Simulation summary

GaAlO3 in R32, neutral Al vacancy, 40-atom cell / GGA-PBEsol / net spin moment of the cell 3 μB / largest spin moment on one atom 0.324 μB
Sr$_{2}$SeS in P4/nmm, no. 129, substitutional Sb on the Se site (site 2 of 2), x_Sb = 12.5% / revPBE+D3(BJ) (remark: doubtful: the moment doesn't fit the electron count, so bands are partly filled on this k-mesh) / net spin moment of the cell 0.555 μB / largest spin moment on one atom 0.430 μB
Sr$_{2}$RuNbO$_{6}$ in I4/m, no. 87, neutral O vacancy (6-fold site), 30-atom supercell / HSE03 / net spin moment of the cell 3 μB / largest spin moment on one atom 0.771 μB
MgZn$_{2}$O$_{3}$ in Imm2, no. 44, substitutional Mn on the Zn site, x_Mn = 25% / PBEsol+U / net spin moment of the cell 5 μB / largest spin moment on one atom 4.001 μB
Y$_{6}$ScInN$_{8}$ in C2/m, no. 12, substitutional Ba on the Y site (site 2 of 3), sublattice concentration 1/12 / LDA (remark: doubtful: a missing or small moment may come from starting with too little spin, or none) / net spin moment of the cell 0.000 μB / largest spin moment on one atom 0.000 μB
Ga$_{4}$AlP$_{3}$As$_{2}$ in Cm, no. 8, neutral P vacancy (next to 2 Al and 2 Ga), 30-atom supercell / r²SCAN (remark: doubtful: the moment doesn't fit the electron count, so bands are partly filled on this k-mesh) / net spin moment of the cell 0.756 μB / largest spin moment on one atom 0.087 μB
CuBi$_{2}$LaSe$_{5}$ in P3m1, no. 156, substitutional Cl on the Se site (site 5 of 5), sublattice concentration 1/20 / PBE+D3 (remark: doubtful) / net spin moment of the cell 0.000 μB / largest spin moment on one atom 0.000 μB
HfZrGe$_{2}$O$_{8}$ in I$\bar{4}$, no. 82, neutral Ge vacancy (site 2 of 2), 24-atom supercell / GGA-PBEsol / net spin moment of the cell 3.995 μB / largest spin moment on one atom 0.580 μB
ZnS (zinc monosulfide) in R3m, no. 160, substitutional As on the S site (site 1 of 3), sublattice concentration 1/12 / PBEsol+D3 (remark: doubtful: the moment doesn't fit the electron count, so bands are partly filled on this k-mesh) / net spin moment of the cell 0.555 μB / largest spin moment on one atom 0.245 μB
Hf$_{3}$S$_{5}$Se in P3m1, no. 156, substitutional Ta on the Hf site (site 3 of 3), sublattice concentration 1/12 / rev-vdW-DF2 (remark: doubtful) / net spin moment of the cell 0.108 μB / largest spin moment on one atom 0.039 μB
La$_{2}$Ti$_{2}$SiO$_{9}$ in C2/m, no. 12, neutral Ti vacancy (site 1 of 2), 28-atom supercell / GGA-PBEsol / net spin moment of the cell 4 μB / largest spin moment on one atom 0.537 μB
pyrite-type magnesium difluoride, substitutional Cu on the Mg site, x_Cu = 25% / r²SCAN / net spin moment of the cell 1 μB / largest spin moment on one atom 0.785 μB
MoVS$_{2}$Se$_{2}$ in P$\bar{6}$m2, no. 187, substitutional I on the S site, sublattice concentration 1/8 / PBE+D3(BJ) / net spin moment of the cell 0.000 μB / largest spin moment on one atom 0.000 μB
SnS2 in I41/amd, P substituting for S, 1 in 16 / r²SCAN / net spin moment of the cell 1 μB / largest spin moment on one atom 0.318 μB
Li$_{2}$Se (dilithium selenide) in Immm, no. 71, neutral Cu interstitial defect, biaxially strained by +0.5% in the (110) plane, cell of 24 atoms / GGA-PBE (remark: doubtful) / net spin moment of the cell 0.103 μB / largest spin moment on one atom 0.021 μB
SiC (carborundum) in I$\bar{4}$m2, no. 119, substitutional Ga on the Si site, -1.2% biaxial strain in the (001) plane, 1/16 doping / HSE06 (remark: doubtful) / net spin moment of the cell 0.000 μB / largest spin moment on one atom 0.000 μB
LaCu$_{2}$InO$_{4}$ in P$\bar{1}$, no. 2, substitutional Hg on the In site, sublattice concentration 1/4 / GGA-PBE (remark: doubtful: it relaxed to a cell whose proportions differ from the given one's by over 8%) / net spin moment of the cell 1 μB / largest spin moment on one atom 0.113 μB
Al$_{2}$CS in Cm, no. 8, neutral Al vacancy (4-fold site), (11$\bar{2}$0) biaxial strain ε = -1.6% (indexed on the ordered crystal's axes), 32 atoms per cell / GGA-PBEsol (remark: doubtful: the moment doesn't fit the electron count, so bands are partly filled on this k-mesh) / net spin moment of the cell 1.215 μB / largest spin moment on one atom 0.534 μB
matlockite-type SrFCl in P4/nmm, S substituting for Cl, 1 in 8 / r²SCAN / net spin moment of the cell 0.999 μB / largest spin moment on one atom 0.515 μB
Sc$_{3}$InGa$_{2}$N$_{6}$ in Cm, no. 8, neutral Sc vacancy (site 2 of 3), 24-atom supercell / r2SCAN+rVV10 / net spin moment of the cell 3 μB / largest spin moment on one atom 0.504 μB
BeCdHgSe$_{3}$ in P3m1, no. 156, substitutional Ga on the Be site, sublattice concentration 1/4 / HSE06 (remark: doubtful: a missing or small moment may come from starting with too little spin, or none) / net spin moment of the cell 0.000 μB / largest spin moment on one atom 0.000 μB
MgGa2GeN4 in I-4, neutral Ge vacancy, 40-atom cell / GGA-PBEsol / net spin moment of the cell 4 μB / largest spin moment on one atom 0.559 μB
Si5GeN8 in Pm, neutral Si vacancy (site 2 of 5), 28-atom cell / GGA-PBEsol (remark: doubtful: the cell isn't fully relaxed) / net spin moment of the cell 3.834 μB / largest spin moment on one atom 0.680 μB
Ga$_{3}$AsSb$_{2}$ in Pm, no. 6, substitutional Ti on the Ga site (site 3 of 6), sublattice concentration 1/12 / GGA-PBE (remark: doubtful: the moment doesn't fit the electron count, so bands are partly filled on this k-mesh) / net spin moment of the cell 0.786 μB / largest spin moment on one atom 0.615 μB
θ-aluminum(III) oxide in C2/m, no. 12, neutral Al vacancy (6-fold site), 30-atom supercell / GGA-PBEsol / net spin moment of the cell 3 μB / largest spin moment on one atom 0.429 μB
ScGaAlN3 in P3m1, neutral Ga vacancy, 24-atom cell / GGA-PBEsol (remark: doubtful: the moment doesn't fit the electron count, so bands are partly filled on this k-mesh) / net spin moment of the cell 1.754 μB / largest spin moment on one atom 0.220 μB
K$_{6}$MnO$_{4}$ in P6$_{3}$mc, no. 186, substitutional In on the Mn site, sublattice concentration 1/4 / RPBE (remark: doubtful: the moment doesn't fit the electron count, so bands are partly filled on this k-mesh) / net spin moment of the cell 14.26 μB / largest spin moment on one atom 4.144 μB
Mg$_{5}$ZnO$_{6}$ in Cmmm, no. 65, substitutional Cu on the Mg site (site 3 of 3), sublattice concentration 1/20 / GGA-PBEsol / net spin moment of the cell 1 μB / largest spin moment on one atom 0.592 μB
Al$_{3}$GaN$_{4}$ in Pm$\bar{3}$m, no. 221, substitutional Sn on the Ga site, sublattice concentration 1/4 / GGA-PBE (remark: doubtful) / net spin moment of the cell 0.326 μB / largest spin moment on one atom 0.049 μB
Ga$_{5}$AlAs$_{6}$ in R3, no. 146, neutral As-on-Ga antisite defect (site 3 of 3), 48-atom supercell / LDA (remark: doubtful) / net spin moment of the cell 0.000 μB
Cs2FeCdC6N6 in Fm-3m, neutral C-on-N antisite, 32-atom cell / RPBE / net spin moment of the cell 1 μB / largest spin moment on one atom 0.659 μB
W2S3Te in R3m, Ga substituting for W (next to 3 S and 3 Te), 1 in 8 / HSE06 (remark: doubtful) / net spin moment of the cell 0.500 μB / largest spin moment on one atom 0.156 μB